Simulation summary

[hybrid DFT (HSE06)] SiN2 in Pa-3, (001) surface, 4.4 Å film: surface energy = 2.31 J/m²
[DFT (r2SCAN)] (100) Rh1 Ru5 Ta6 surface in C2/m, #12, 6.2 Å film: surface energy = 2.97 J/m²
[MACE-MPA-0 (machine-learned potential)] (101̄1) Au4 Ga2 In1 surface in R3̄m, #166, 7.3 Å film: surface energy = 0.46 J/m²
[DFT (r2SCAN)] (110) Bi1 Sn2 Sr2 surface in Cmmm, #65, 4.4 Å film: surface energy = 0.62 J/m²
[r2SCAN+D3(BJ)+SOC] (101) Br2 Cl4 Cs2 S1 surface in I4/mmm, #139, 11.9 Å film: surface energy = 0.16 J/m²
[WC] (010) Mg1 Pt2 Si2 surface in C2/m, #12, 13.7 Å film (remark: doubtful: it includes the strain energy of another functional's geometry): surface energy = 2.16 J/m²
[DFT (PBEsol)] (010) C2 N1 Y6 surface in C2/m, #12, 3.5 Å film: surface energy = 1.21 J/m²
[optPBE-vdW] (001) In1 Se3 Sn1 surface in P1̄, #2, 21.6 Å film (remark: doubtful: it includes the strain energy of another functional's geometry): surface energy = 0.36 J/m²
[DFT (PBEsol)] (010) Ge4 S2 Se1 Te1 surface in P2₁/m, #11, 9.8 Å film: surface energy = 0.31 J/m²
[DFT (PBEsol)] (110) Au3 Cu1 In1 surface in P2₁/c, #14, 8.7 Å film: surface energy = 1.05 J/m²
[PET-OMat-S (machine-learned potential)] MgSc5Se6 in C2/m, (010) surface, 5.7 Å film: surface energy = 0.81 J/m²
[optB88-vdW] (112̄0) Co4 Cu1 Pt2 surface in R3̄m, #166, 6.5 Å film (remark: doubtful: it includes the strain energy of another functional's geometry): surface energy = 2.35 J/m²
[MACE-MPA-0 (machine-learned potential)] (101̄0) Sn1 Yb1 Zn1 surface in P6₃mc, #186, 15.9 Å film: surface energy = 1.09 J/m²
[DFT (PBEsol)] (110) Nb2 Ta2 Ti1 surface in C2/m, #12, 13.0 Å film: surface energy = 2.62 J/m²
[DFT (r2SCAN)] (001) O5 Si2 Zn1 surface in Cmcm, #63, 14.6 Å film: surface energy = 0.71 J/m²
[MS0] (110) double perovskite Ba₂CaTeO₆ surface, 5.9 Å film (remark: doubtful: it includes the strain energy of another functional's geometry): surface energy = 1.16 J/m²